Calculated properties

compound & system & functional & remark & E(parent bulk) − E(monoclinic P21/c bulk) [meV per cation] \\
\hline
a free-standing (100) film of 3 cation layers cut from polar orthorhombic (Pca21) Hf0.5Zr0.5O2 & polar axis c, Hf and Zr in alternate planes, bare & PBEsol on r2SCAN+rVV10 geometries & not checked against measurements & 55.2 \\
isolated HfO$_2$(101) slab of 6 cation layers cleaved from the bulk polar orthorhombic Pmn21 phase & (hkl) on the 3.4 × 5.1 × 3.8 Å cell, H$_2$O coverage of 1 per 26 Å² in-plane cell on each side, faces designated by the polarization before relaxation & HSE06 on r2SCAN+rVV10 geometries & not checked against measurements & 135.6 \\